First-principles data

formula  space group  case  functional  remark  result
HfMoN2  P-6m2, no. 187  -  PBE+SOC  -  DOS near EF (about ±0.2 eV) 0.615 states/eV per atom; Fermi-surface average of vF 2.716 10⁵ m/s
CsN2  I4/mmm, no. 139  -  revPBE  -  DOS near EF (about ±0.2 eV) 0.873 states/eV per atom; Fermi-surface average of vF 2.907 10⁵ m/s; Drude plasma energy ħω_p averaged over directions 2.968 eV; ħω_p,ab 2.525 eV; Drude ħω_p (c-axis component) 3.697 eV; ⟨ρλ⟩ (orientational average) 18.83 10⁻¹⁶ Ω m²
MoW2  I4/mmm, no. 139  -  PBEsol  -  DOS near EF (about ±0.2 eV) 0.507 states/eV per atom; Fermi-surface average of vF 7.309 10⁵ m/s; G_VRH 146.4 GPa; Young's modulus (Voigt–Reuss–Hill average) 379.7 GPa; c11 529.2 GPa; c12 203.8 GPa
Ti2VCN2  I4mm  -  r²SCAN+SOC  -  DOS near EF (about ±0.2 eV) 0.449 states/eV per atom
CY2  R-3m, no. 166  -1.5% [0001] uniaxial strain  r²SCAN  -  DOS near EF (about ±0.2 eV) 0.767 states/eV per atom; Fermi-surface average of vF 2.206 10⁵ m/s; Drude plasma energy ħω_p averaged over directions 2.189 eV; ħω_p,ab 2.497 eV; Drude ħω_p (c-axis component) 1.383 eV; ⟨ρλ⟩ (orientational average) 22.46 10⁻¹⁶ Ω m²
B2TaV  P-6m2, no. 187  using the VTaC2 cell parameters  PBE  doubtful  DOS near EF (about ±0.2 eV) 0.156 states/eV per atom
fcc Ca  Fm-3m, no. 225  pressurized to 2 GPa  optB88-vdW  -  DOS near EF (about ±0.2 eV) 1.103 states/eV per atom; Fermi-surface average of vF 2.898 10⁵ m/s; Drude plasma energy ħω_p averaged over directions 2.808 eV; ⟨ρλ⟩ (orientational average) 15.50 10⁻¹⁶ Ω m²
rock-salt SY  Fm-3m, no. 225  +1% [110] uniaxial strain  r²SCAN  -  DOS near EF (about ±0.2 eV) 0.443 states/eV per atom; Fermi-surface average of vF 8.928 10⁵ m/s; Drude plasma energy ħω_p averaged over directions 6.860 eV; ⟨ρλ⟩ (orientational average) 10.04 10⁻¹⁶ Ω m²; energy difference ΔE with respect to the unstrained lattice 0.461 meV atom⁻¹; uniaxial normal stress (compression negative) 0.765 GPa